Simulation summary

Calculations on an ordered alloy formed by replacing 1 out of every 8 Al atoms with B in AlN [P6₃mc] (wurtzite structure, neutral Al7BN8 cell of symmetry P3m1, in shear on (10-10) along [-12-10], other stresses relaxed) with r2SCAN yield a volumetric strain at a shear strain of 1.4% of 0.0 %, a volumetric strain at a shear strain of 3.5% of 0.0 %, a volumetric strain at a shear strain of 7% of -0.1 %, a volumetric strain at a shear strain of 8.8% of -0.1 %, a volumetric strain at a shear strain of 10.5% of -0.2 % and a volumetric strain at a shear strain of 12.1% of -0.2 %.

With r2SCAN, we obtain for an ordered alloy formed by replacing 1 out of every 32 Si atoms with C in Si [Fd3̄m] (neutral Si31C cell of symmetry I-43m, in shear on (111) along [11-2], other stresses relaxed) a volumetric strain at a shear strain of 21% of -1.7 %, a volumetric strain at a shear strain of 24.5% of -2.4 %, a volumetric strain at a shear strain of 28% of -3.1 %, a volumetric strain at a shear strain of 31.5% of -4.0 %, a volumetric strain at a shear strain of 35% of -4.9 % and a volumetric strain at a shear strain of 38.5% of -6.0 %.